Formula & Symmetry & Case & Functional & Remark & Result \\
\hline
HfPtSi & Pnma & holes & HSE06 with spin–orbit coupling & - & Seebeck coefficient at 900 K (doping 1e+18 per cm³) -19 μV/K; Seebeck coefficient at 900 K (doping 1e+19 per cm³) -17 μV/K; Seebeck coefficient at 900 K (doping 1e+20 per cm³) -1 μV/K; Seebeck coefficient at 900 K (doping 1e+21 per cm³) 71 μV/K \\
BaRh2B2 & I4/mmm & holes & r²SCAN with spin–orbit coupling & The undoped crystal's own electrons and holes change the coefficient by 10 μV/K or more up to 10²¹ per cm³ at 300 K, up to 10²¹ at 600 K and up to 10²¹ at 900 K, and the second set's often at heavier doping and lower temperature too. Those values hang on the overlap, and on giving electrons and holes the same relaxation time. r2SCAN can close a real gap & Seebeck coefficient at 900 K (doping 1e+18 per cm³) 16 μV/K; Seebeck coefficient at 900 K (doping 1e+19 per cm³) 16 μV/K; Seebeck coefficient at 900 K (doping 1e+20 per cm³) 17 μV/K; Seebeck coefficient at 900 K (doping 1e+21 per cm³) 22 μV/K \\
MgCd3S4 & P-43m & electrons & r²SCAN with spin–orbit coupling & - & Seebeck coefficient at 900 K (doping 1e+18 per cm³) -436 μV/K; Seebeck coefficient at 900 K (doping 1e+19 per cm³) -244 μV/K; Seebeck coefficient at 900 K (doping 1e+20 per cm³) -92 μV/K \\
In$_{3}$SiF$_{7}$ & Cm & conduction-band electrons & r²SCAN with spin–orbit coupling & - & Seebeck coefficient at 900 K (doping 1e+18 per cm³) -663 μV/K; Seebeck coefficient at 900 K (doping 1e+19 per cm³) -465 μV/K; Seebeck coefficient at 900 K (doping 1e+20 per cm³) -270 μV/K; Seebeck coefficient at 900 K (doping 1e+21 per cm³) -103 μV/K \\